r²SCAN gives YMg<sub>4</sub>Pt<sub>5</sub> (P4/mmm) a 450 nm reflectance of 57 %, a 550 nm reflectance of 66 %, a 633 nm reflectance of 71 % and a 650 nm reflectance of 72 %.